Calculated properties

compound  case  functional  remark  result
amorphous In-Zn oxide (In:Zn = 1:3)  In atom (bonded to 5 O at 2.03 to 2.35 Å), defect-free, quenched sample 4  DFT (r2SCAN)  such values missed their lab check, which had only other elements; a learned potential made the glass  ¹¹⁵In quadrupolar coupling constant C_Q 285 MHz; η$_Q$ 0.51
low-density a-InGaZnO$_4$ model with ρ = 4.75 g·cm⁻³  In atom (bonded to 5 O; 3.90 Å from the defect) at an O vacancy holding two H (charge +2; as one H on metal and a hydroxyl; the missing O was bonded to 2 In, 1 Ga and 1 Zn; nearest metals Zn at 2.0 Å, Ga at 2.1 Å, In at 2.6 Å, In at 2.7 Å and Ga at 3.3 Å)  DFT (r2SCAN)  such values missed their lab check, which had only other elements; a learned potential made the glass; the sign means little, as η is near 1  ¹¹⁵In quadrupolar coupling constant C_Q -178 MHz; η$_Q$ 0.99
amorphous In-Zn oxide (In:Zn = 2:1)  In atom (bonded to 6 O; 3.92 Å from the defect) at an O vacancy (charge +2; the missing O was bonded to 3 In; nearest metals In at 2.2 Å, In at 2.2 Å, In at 2.8 Å, In at 3.3 Å and In at 3.6 Å)  LAK on r²SCAN geometries  such values missed their lab check, which had only other elements; a learned potential made the glass; includes a lasting rearrangement of the glass  ¹¹⁵In quadrupolar coupling constant C_Q -261 MHz
amorphous In2O3  In atom (neighbours O at 2.10, 2.15, 2.20, 2.21, 2.22 and 2.23 Å; nearest metal In at 3.20 Å; 2.76 Å from the defect) at interstitial H (charge +1; as a hydroxyl; nearest metals In at 2.5 Å, In at 2.5 Å, In at 2.6 Å, In at 2.7 Å and In at 2.8 Å)  LAK on r²SCAN geometries  such values missed their lab check, which had only other elements; a learned potential made the glass  ¹¹⁵In quadrupolar coupling constant C_Q -122 MHz; η$_Q$ 0.44
amorphous In-Ga-Zn-O (In:Ga:Zn = 10:1:1)  In atom (bonded to 6 O; 3.61 Å from the defect) at interstitial H (charge -1; as H on metal; nearest metals In at 1.9 Å, In at 2.2 Å, In at 2.6 Å, In at 3.2 Å and In at 3.3 Å)  DFT (r2SCAN)  such values missed their lab check, which had only other elements; a learned potential made the glass; usually not the lowest form at this charge  ¹¹⁵In quadrupolar coupling constant C_Q 178 MHz; η$_Q$ 0.80
amorphous In-Ga-Zn-O (In:Ga:Zn = 4:2:3)  In atom (bonded to 6 O; 3.67 Å from the defect) at an O vacancy (charge 0; the missing O was bonded to 3 In and 1 Zn; nearest metals In at 1.7 Å, In at 2.1 Å, Zn at 2.4 Å, In at 2.7 Å and Zn at 3.1 Å)  HSE06 on r²SCAN geometries  such values missed their lab check, which had only other elements; a learned potential made the glass; it may ionize in a larger cell  ¹¹⁵In quadrupolar coupling constant C_Q 221 MHz
amorphous In-Ga-Zn oxide (In:Ga:Zn = 1:4:1)  In atom (bonded to 5 O; 2.91 Å from the defect) at an O vacancy (charge +2; the missing O was bonded to 1 In and 2 Ga; nearest metals Ga at 2.1 Å, Ga at 2.3 Å, Ga at 2.5 Å, In at 2.9 Å and Ga at 2.9 Å)  DFT (r2SCAN)  such values missed their lab check, which had only other elements; a learned potential made the glass  ¹¹⁵In quadrupolar coupling constant C_Q -152 MHz; η$_Q$ 0.64
amorphous In-Ga-Zn oxide (In:Ga:Zn = 1:1:2)  In atom (with a share of the trapped electrons; neighbours O at 2.07, 2.10 and 2.30 Å; nearest metal In at 2.78 Å; 3.05 Å from the defect) at an O vacancy holding one H (charge -1; as H on metal; the missing O was bonded to 3 In and 1 Zn; nearest metals Zn at 1.9 Å, In at 2.2 Å, In at 2.6 Å, In at 3.1 Å and Zn at 3.7 Å)  HSE06 on r²SCAN geometries  such values missed their lab check, which had only other elements; a learned potential made the glass; metals trap two of the electrons, and in HSE06 such forms are almost never as stable as charge +1; includes a lasting rearrangement of the glass  ¹¹⁵In quadrupolar coupling constant C_Q -487 MHz; η$_Q$ 0.70
amorphous In-Ga-Zn-O (In:Ga:Zn = 2:1:3)  In atom (bonded to 6 O at 2.12 to 2.31 Å), defect-free, melt-quenched sample 2  r²SCAN with semicore states  such values missed their lab check, which had only other elements; a learned potential made the glass; the sign means little, as η is near 1  ¹¹⁵In quadrupolar coupling constant C_Q -164 MHz
amorphous In-Zn oxide (In:Zn = 5:1)  In atom (bonded to 5 O; 3.14 Å from the defect) at interstitial H (charge -1; as a hydroxyl; nearest metals In at 2.4 Å, In at 2.6 Å, In at 2.6 Å, In at 2.9 Å and In at 3.0 Å)  HSE06 on r²SCAN geometries  such values missed their lab check, which had only other elements; a learned potential made the glass; it may ionize in a larger cell; metals trap two of the electrons, and in HSE06 such forms are almost never as stable as charge +1; includes a lasting rearrangement of the glass  ¹¹⁵In quadrupolar coupling constant C_Q 268 MHz
amorphous In-Ga-Zn-O (In:Ga:Zn = 3:1:2)  In atom (neighbours O at 2.09, 2.12, 2.15, 2.20 and 2.32 Å; nearest metal Zn at 2.86 Å; 3.5 Å from the defect) at interstitial H (charge +1; as a hydroxyl; nearest metals Zn at 2.3 Å, Zn at 2.5 Å, Zn at 2.5 Å, In at 2.6 Å and In at 2.7 Å)  HSE06 on r²SCAN geometries  such values missed their lab check, which had only other elements; a learned potential made the glass  ¹¹⁵In quadrupolar coupling constant C_Q -179 MHz; η$_Q$ 0.21
amorphous In-Ga-Zn-O (In:Ga:Zn = 5:1:6)  In atom (bonded to 5 O; 3.33 Å from the defect) at an O vacancy holding two H (charge 0; as two H on metals; the missing O was bonded to 1 In and 3 Zn; nearest metals Zn at 1.9 Å, Zn at 1.9 Å, In at 2.1 Å, Zn at 2.2 Å and In at 3.6 Å)  HSE06 on r²SCAN geometries  such values missed their lab check, which had only other elements; a learned potential made the glass  ¹¹⁵In quadrupolar coupling constant C_Q -95 MHz
amorphous In-Ga-Zn-O (In:Ga:Zn = 2:1:1)  In atom (bonded to 6 O; 3.32 Å from the defect) at interstitial H (charge -1; as a hydroxyl; nearest metals Ga at 2.5 Å, Ga at 2.6 Å, In at 2.8 Å, Ga at 3.1 Å and Ga at 3.1 Å)  LAK on r²SCAN geometries  such values missed their lab check, which had only other elements; a learned potential made the glass; it may ionize in a larger cell; metals trap two of the electrons, and in HSE06 such forms are almost never as stable as charge +1; includes a lasting rearrangement of the glass; the sign means little, as η is near 1  ¹¹⁵In quadrupolar coupling constant C_Q 65 MHz
amorphous In-Ga-Zn-O (In:Ga:Zn = 4:1:1)  In atom (bonded to 6 O at 2.15 to 2.30 Å), defect-free, melt-quenched sample 1  LAK on r²SCAN geometries  such values missed their lab check, which had only other elements; a learned potential made the glass  ¹¹⁵In quadrupolar coupling constant C_Q 158 MHz
amorphous In-Ga-Zn-O (In:Ga:Zn = 5:1:3)  In atom (bonded to 6 O at 2.12 to 2.34 Å), defect-free, melt-quenched sample 1  LAK on r²SCAN geometries  such values missed their lab check, which had only other elements; a learned potential made the glass  ¹¹⁵In quadrupolar coupling constant C_Q -107 MHz
amorphous In-Zn-O with In:Zn = 1:1  In atom (bonded to 6 O at 2.11 to 2.26 Å), defect-free, melt-quenched sample 2  LAK on r²SCAN geometries  such values missed their lab check, which had only other elements; a learned potential made the glass  ¹¹⁵In quadrupolar coupling constant C_Q -137 MHz